Calculated properties

Formula  System  Functional  Remark  Result
a-Si₃N₄ surface bearing 4.3 NH₂ groups and 4.3 NH groups per nm²  reaction C6H5S* + H* → PhSH at a full inhibitor layer of benzenethiol (bound by PhSH + NH2* → C6H5S* + NH3; 3.4 per nm²), 1.16 nm² cell  transition-state theory on r²SCAN+rVV10  this method missed its lab check on layers' densities and losses; from a constrained structure, not a true saddle; its edge-sharing tetrahedra may be unusually reactive; one patch of a glass that a learned potential made; the loss may only thin the layer; the slab has a lower form; with estimated vibrations  log10 of the net rate per site in s⁻¹, ignoring competing reactions (150 °C) -24.8; log10 of the net rate per site in s⁻¹, ignoring competing reactions (250 °C) -16.5; log10 of the net rate per site in s⁻¹, ignoring competing reactions (350 °C) -11.0; log10 of the net rate per site in s⁻¹, ignoring competing reactions (450 °C) -7.2
bare (0001) face of ruthenium  reaction Ru(chd)(CO)3 → C9H7O3Ru* + H* (by C-H scission; Ru(chd)(CO)3 = tricarbonyl(1,3-cyclohexadiene)ruthenium) at a full inhibitor layer of 3-hexyne (bound by hexyne → C6H9* + ½ H2; 3.2 per nm²), 1.57 nm² cell, gas at 10 Pa  transition-state theory on r²SCAN+rVV10  not checked against measurements; a product has no bond to the surface, and might desorb; an unconfirmed saddle; assumes that the H is carried off; the inhibitors move aside, over an unknown barrier; with estimated vibrations  log10 of the net rate per site in s⁻¹, ignoring competing reactions (150 °C) -20.3; log10 of the net rate per site in s⁻¹, ignoring competing reactions (250 °C) -17.2; log10 of the net rate per site in s⁻¹, ignoring competing reactions (350 °C) -15.0
a-SiO₂ slab with 4.1 surface OH per nm²  reaction O-H* + RuO4 → O-RuO3(OH)* at a full inhibitor layer of butanoic acid (bound by nPrCOOH + OH* → C4H7O2* + H2O; 3.4 per nm²), less one molecule per cell,, 1.45 nm² cell, gas at 10 Pa  transition-state theory on r²SCAN+rVV10  not checked against measurements; one patch of a glass that a learned potential made; the product can fall back, so it assumes a further step that takes 1 s; the slab has a lower form; with estimated vibrations  log10 of the net rate per site in s⁻¹, ignoring competing reactions (150 °C) -20.6; log10 of the net rate per site in s⁻¹, ignoring competing reactions (250 °C) -19.0; log10 of the net rate per site in s⁻¹, ignoring competing reactions (350 °C) -17.9
bare W(110)  reaction HfCl4 → HfCl3* + Cl* at a full inhibitor layer of iodoethane (bound by EtI → C2H4* + I* + ½ H2; 2.7 per nm²), 1.48 nm² cell, gas at 10 Pa  transition-state theory on optB88-vdW//r²SCAN+rVV10  not checked against measurements; no saddle was found; the inhibitors move aside, over an unknown barrier; the product can fall back, so it assumes a further step that takes 1 s; the products lie above the transition state; with estimated vibrations  log10 of the net rate per site in s⁻¹, ignoring competing reactions (150 °C) -10.8; log10 of the net rate per site in s⁻¹, ignoring competing reactions (250 °C) -11.4; log10 of the net rate per site in s⁻¹, ignoring competing reactions (350 °C) -11.8
a-TiO₂ slab with 4.1 surface OH per nm²  reaction O-H* + MoO2Cl2 → O-MoO2Cl* + HCl at a full inhibitor layer of bis(dimethylamino)dimethylsilane (bound by SiMe2(NMe2)2 + H* → SiC4H12N* + C2H7N; 2.0 per nm²), 1.46 nm² cell, gas at 10 Pa  transition-state theory on r²SCAN+rVV10  not checked against measurements; one patch of a glass that a learned potential made; with estimated vibrations  log10 of the net rate per site in s⁻¹, ignoring competing reactions (250 °C) 0.0; log10 of the net rate per site in s⁻¹, ignoring competing reactions (400 °C) 0.0; log10 of the net rate per site in s⁻¹, ignoring competing reactions (550 °C) 0.0
bare (111) face of copper  reaction HfCp(NMe2)3 → C11H22HfN3* + H* (by C-H scission; HfCp(NMe2)3 = (cyclopentadienyl)tris(dimethylamido)hafnium) at a full inhibitor layer of butylphosphonic acid (bound by BuPO3H2 → PC4H10O3* + ½ H2; 5.4 per nm²), 1.48 nm² cell, gas at 10 Pa  transition-state theory on r²SCAN+rVV10  not checked against measurements; a surface atom is drawn up, over an unknown barrier; from a constrained structure, not a true saddle; the final products' energy is unknown; the inhibitors move aside, over an unknown barrier; with estimated vibrations  log10 of the net rate per site in s⁻¹, ignoring competing reactions (150 °C) -45.6; log10 of the net rate per site in s⁻¹, ignoring competing reactions (250 °C) -37.4; log10 of the net rate per site in s⁻¹, ignoring competing reactions (350 °C) -31.8
native oxide of tungsten, modeled as amorphous WO₃ with 4.1 OH per nm²  reaction O-H* + RuCpEt(CO)2 → O-Ru(C5H5)(CO)2* + C2H6 (RuCpEt(CO)2 = dicarbonyl(cyclopentadienyl)(ethyl)ruthenium), 1.46 nm² cell, gas at 10 Pa  transition-state theory on rev-vdW-DF2//r²SCAN+rVV10  this method missed its lab check on sticking probabilities; a lower path may exist; one patch of a glass that a learned potential made  log10 of the net rate per site in s⁻¹, ignoring competing reactions (150 °C) -1.2; log10 of the net rate per site in s⁻¹, ignoring competing reactions (250 °C) -1.2; log10 of the net rate per site in s⁻¹, ignoring competing reactions (350 °C) -1.1; log10 of the net rate per site in s⁻¹, ignoring competing reactions (450 °C) -1.1
a-Al₂O₃ slab with 7.2 surface OH per nm²  reaction [C2H3O2]* + Ru(EtCp)2 → EtCp* + [C2H3O2]Ru(EtCp)* (Ru(EtCp)2 = bis(ethylcyclopentadienyl)ruthenium) at a full inhibitor layer of acetic acid (bound by AcOH + OH* → C2H3O2* + H2O; 5.4 per nm²), less one molecule per cell,, 1.11 nm² cell, gas at 10 Pa  transition-state theory on HSE06-D3(BJ)//r²SCAN+rVV10  not checked against measurements; from a constrained structure, not a true saddle; one patch of a glass that a learned potential made; the final products' energy is unknown; the reference layer relaxed to a lower form; the slab has a lower form; with estimated vibrations  log10 of the net rate per site in s⁻¹, ignoring competing reactions (150 °C) -45.8; log10 of the net rate per site in s⁻¹, ignoring competing reactions (250 °C) -37.5; log10 of the net rate per site in s⁻¹, ignoring competing reactions (350 °C) -31.9
bare (110) face of molybdenum  reaction [C4H7O]* + Ru(tmm)(CO)3 → [C4H7O]Ru(tmm)(CO)2* + CO (Ru(tmm)(CO)3 = tricarbonyl(trimethylenemethane)ruthenium) at a full inhibitor layer of butanal (bound by butanal → C4H7O* + ½ H2; 5.9 per nm²), 1.54 nm² cell, gas at 10 Pa  transition-state theory on optB88-vdW//r²SCAN+rVV10  not checked against measurements; a structure isn't fully relaxed; from a constrained structure, not a true saddle; the final products' energy is unknown; with estimated vibrations  log10 of the net rate per site in s⁻¹, ignoring competing reactions (150 °C) -53.3; log10 of the net rate per site in s⁻¹, ignoring competing reactions (250 °C) -43.7; log10 of the net rate per site in s⁻¹, ignoring competing reactions (350 °C) -37.2
TiN(111) with θ(O) = 1 at the next N sites and θ(H) = 1/3 on top of the O  reaction O-H* + Hf(NMe2)4 → O-Hf(NMe2)3* + HNMe2 (Hf(NMe2)4 = tetrakis(dimethylamido)hafnium) at a full inhibitor layer of trimethoxy(propyl)silane (bound by Si(nPr)(OMe)3 + H* → SiC5H13O2* + CH4O; 1.8 per nm²), 1.62 nm² cell, gas at 10 Pa  transition-state theory on rev-vdW-DF2//r²SCAN+rVV10  not checked against measurements; a surface atom is drawn up, over an unknown barrier; an unconfirmed saddle; the separated products may be too high; with estimated vibrations  log10 of the net rate per site in s⁻¹, ignoring competing reactions (150 °C) -29.2; log10 of the net rate per site in s⁻¹, ignoring competing reactions (250 °C) -24.7; log10 of the net rate per site in s⁻¹, ignoring competing reactions (350 °C) -21.6
a-HfO₂ slab with 6.7 surface OH per nm²  reaction C5H13O3Si* + H* → C5H14O3Si at a full inhibitor layer of trimethoxy(propyl)silane (bound by Si(nPr)(OMe)3 + H* → SiC5H13O2* + CH4O; 2.5 per nm²), 1.19 nm² cell  transition-state theory on r²SCAN+rVV10  this method missed its lab check on layers' densities and losses; a higher saddle may lie on the way; one patch of a glass that a learned potential made; the loss may only thin the layer  log10 of the net rate per site in s⁻¹, ignoring competing reactions (150 °C) -3.9; log10 of the net rate per site in s⁻¹, ignoring competing reactions (250 °C) 1.1; log10 of the net rate per site in s⁻¹, ignoring competing reactions (350 °C) 4.4; log10 of the net rate per site in s⁻¹, ignoring competing reactions (450 °C) 6.5
amorphous Si2N2O with 1.7 NH2, 3.4 OH and 3.4 NH per nm²  reaction O-H* + Si3H8 → O-SiH2(SiH3)* + SiH4, 1.18 nm² cell, gas at 10 Pa  transition-state theory on rev-vdW-DF2//r²SCAN+rVV10  this method missed its lab check on sticking probabilities; its edge-sharing tetrahedra may be unusually reactive; one patch of a glass that a learned potential made; the slab has a lower form; with estimated vibrations  log10 of the net rate per site in s⁻¹, ignoring competing reactions (150 °C) -14.1; log10 of the net rate per site in s⁻¹, ignoring competing reactions (250 °C) -11.7; log10 of the net rate per site in s⁻¹, ignoring competing reactions (350 °C) -10.0; log10 of the net rate per site in s⁻¹, ignoring competing reactions (450 °C) -8.8
bare Co(0001)  reaction HfCl4 → HfCl3* + Cl* at a full inhibitor layer of acetylacetone (enol) (bound by Hacac → C5H7O2* + ½ H2; 2.7 per nm²), 1.47 nm² cell, gas at 10 Pa  transition-state theory on rev-vdW-DF2//r²SCAN+rVV10  not checked against measurements; from a constrained structure, not a true saddle; the inhibitors move aside, over an unknown barrier; the product can fall back, so it assumes a further step that takes 1 s; the top may be a constrained point on the way into the layer; with estimated vibrations  log10 of the net rate per site in s⁻¹, ignoring competing reactions (150 °C) -5.1; log10 of the net rate per site in s⁻¹, ignoring competing reactions (250 °C) -6.5; log10 of the net rate per site in s⁻¹, ignoring competing reactions (350 °C) -7.4
m-ZrO₂(1̄11) hydroxylated with 4.5 bridging OH nm⁻²  reaction Mo(C6H6)2 → Mo(C6H6)* + C6H6, 1.33 nm² cell, gas at 10 Pa  transition-state theory on optB88-vdW//r²SCAN+rVV10  r2SCAN+rVV10 missed its lab check on sticking probabilities; a lower path may exist; a structure isn't fully relaxed; from a constrained structure, not a true saddle; with estimated vibrations  log10 of the net rate per site in s⁻¹, ignoring competing reactions (150 °C) -15.8; log10 of the net rate per site in s⁻¹, ignoring competing reactions (250 °C) -12.9; log10 of the net rate per site in s⁻¹, ignoring competing reactions (350 °C) -10.8; log10 of the net rate per site in s⁻¹, ignoring competing reactions (450 °C) -9.3
Si(100)-(2×1), with one OH and one H on each dimer, and every OH on the same side of the row  reaction MoO2Cl2 → MoOCl2(H)* + O* (in which the surface's Si-Si bond parts, with what it took from the surface in brackets), 1.18 nm² cell, gas at 10 Pa  transition-state theory on optB88-vdW//r²SCAN+rVV10  r2SCAN+rVV10 missed its lab check on sticking probabilities; other bonds change too; with estimated vibrations  log10 of the net rate per site in s⁻¹, ignoring competing reactions (150 °C) -4.5; log10 of the net rate per site in s⁻¹, ignoring competing reactions (250 °C) -3.9; log10 of the net rate per site in s⁻¹, ignoring competing reactions (350 °C) -3.4; log10 of the net rate per site in s⁻¹, ignoring competing reactions (450 °C) -3.1
native copper oxide modeled as Cu₂O(100) with 5.6 bridging OH nm⁻²  reaction C3H9OSi* + H* → C3H10OSi at a full inhibitor layer of (dimethylamino)trimethylsilane (bound by SiMe3(NMe2) + H* → SiC3H9* + C2H7N; 2.8 per nm²), 1.43 nm² cell  transition-state theory on r²SCAN+rVV10  this method missed its lab check on layers' densities and losses; a lower path may exist; an unconfirmed saddle; with estimated vibrations  log10 of the net rate per site in s⁻¹, ignoring competing reactions (150 °C) -16.0; log10 of the net rate per site in s⁻¹, ignoring competing reactions (250 °C) -9.3; log10 of the net rate per site in s⁻¹, ignoring competing reactions (350 °C) -4.8; log10 of the net rate per site in s⁻¹, ignoring competing reactions (450 °C) -1.5